amorphous Si4O5N2, one Cl2 molecule, at one cell's lowest site, centred 2.72 Å from the nearest atom of the undisturbed glass, closest contact Cl to O 2.82 Å by r2SCAN on r2SCAN+rVV10 geometries (remark: not checked against measurements; a learned potential made the glass; for the intact gas, which may also react with the glass) → solution energy (from the free gas, negative if bound) 0.55 eV